When Sr2RuFeO6 (Fm-3m) is calculated with AM05 (remark: doubtful), the volume per atom is 11.7 Å³ per atom.
When Hf2MoTiO8 (Pm) is calculated with MACE-MPA-0 (machine-learned potential) (remark: not the ground state), the volume per atom is 11.3 Å³ per atom.